Compound & System & Functional & DOS within ~0.2 eV of E$_{F}$ [states/eV per atom] \\
\hline
Zr & (0001) film, about 8 Å thick, with Nb for the outermost Zr & PBE & 1.543 \\